formula  symmetry  system  theory  result
Ca5YWO5NF6  P1  -  r²SCAN+rVV10  mean atomic volume 14 Å³ per atom
Y<sub>2</sub>Mo<sub>3</sub>N<sub>6</sub>  P6<sub>3</sub>/mcm  (10-12) face  r2SCAN  surface formation energy 1.8 J/m2
La<sub>2</sub>Y<sub>68</sub>Hf<sub>3</sub>Mo<sub>11</sub>O<sub>144</sub>  P1  -  r2SCAN  E<sub>form</sub> -3.6 eV/atom
ReTe<sub>3</sub>  Im-3  (100) face  r²SCAN+rVV10  work function φ 4.8 eV
Hf2GeSeS4  R-3m  -  r2SCAN  E<sub>form</sub> -1.4 eV/atom
LiHg32Be6MoSe40  P-4  -  r²SCAN+rVV10  E<sub>form</sub> -0.3 eV/atom
In  P-3m1  spin-paired calculation  r²SCAN+rVV10  E<sub>form</sub> 0.0 eV/atom
SrNdAlGeO<sub>6</sub>  C2/c  (11-2) face  r2SCAN  surface formation energy 1.5 J/m2
RbNd2PTe2  P-3m1  -  r²SCAN+rVV10  mean atomic volume 34 Å³ per atom
AgAlO2  Pna21  -  r2SCAN  density 5.44 g/cm3; formation energy with respect to competing phases 83 meV/atom; cohesive energy (E<sub>coh</sub>) 5.13 eV/atom
TiSi<sub>2</sub>O<sub>6</sub>  Pbcn  -  r2SCAN  shear modulus G 70 GPa; Young's modulus of elasticity 178 GPa
Rh<sub>3</sub>Sn<sub>2</sub>B  P6/mmm  -  PBEsol  net magnetization 0.0 μ_B/atom